Simulation summary

DFT (LDA) predicts that a (110)-oriented surface of SrScAgSeTe2 (space group Cmcm, orthorhombic) (8.1 Å film) has an electron affinity of 3.90 eV. rev-vdW-DF2 predicts that a sheet of Pt2SSe2Te (space group P21) (1 layer) (remark: doubtful) has an electron affinity of 4.14 eV. DFT-HSE06 gives a (010)-oriented surface of CsC (space group Pnma, orthorhombic) (7.4 Å film) (remark: doubtful: the cells may differ in a second way, such as a distortion that only some of them made, so their differences needn't come from the stated change) an electron affinity of 0.64 eV. DFT-HSE06 predicts that a (010)-oriented film of ScBiS2 (about 7 Å thick ({11-20} on the underlying hexagonal axes), with La for the outermost Sc) (remark: doubtful: the cells may differ in a second way, such as a distortion that only some of them made, so their differences needn't come from the stated change) has an electron affinity of 2.59 eV. DFT-PBEsol predicts that the (11-20) surface of NaAcTe2 (space group R-3m) (7.1 Å film) has an electron affinity of 3.01 eV. HISS gives a sheet of CuSO4 an electron affinity of 5.34 eV. MS-B86bl gives the (110) surface of Ra2PbTeO6 (space group Fm-3m) (12.3 Å film) an electron affinity of 2.72 eV. DFT-r2SCAN gives a (010)-oriented surface of BaC2 (space group C2/c, monoclinic) (7.1 Å film) (remark: doubtful: the cells may differ in a second way, such as a distortion that only some of them made, so their differences needn't come from the stated change) an electron affinity of 1.84 eV. DFT-PBEsol predicts that a neutral Hg vacancy (VHg) in a sheet of HgI2 (24-atom cell) (remark: doubtful) has an electron affinity of 4.69 eV. DFT-r2SCAN predicts that an isolated sheet of LaAt3 has an electron affinity of 3.57 eV. optB88-vdW predicts that a (001)-oriented surface of Cs2PdH2 (space group Pnnm, orthorhombic) (10.8 Å film) has an electron affinity of 1.54 eV. HLE16 predicts that an isolated sheet of In2Si2P3Br3 (remark: doubtful) has an electron affinity of 5.18 eV. DFT-PBEsol predicts that a (11-20)-oriented surface of MgCdHg2Te4 (space group R3m, rhombohedral) (4.6 Å film) has an electron affinity of 3.53 eV. DFT-HSE06 gives a (010)-oriented surface of Sr5N2S2 (space group C2/m, monoclinic) (9.7 Å film) an electron affinity of 1.90 eV. DFT-r2SCAN gives a (110)-oriented surface of ordered Ba0.5Ca1.5Ge (space group Pmc21, orthorhombic) (4.3 Å film) an electron affinity of 1.96 eV. DFT (LDA) gives an isolated sheet of GeBiTe3 (space group P-31m, trigonal) (2 layers) an electron affinity of 4.65 eV.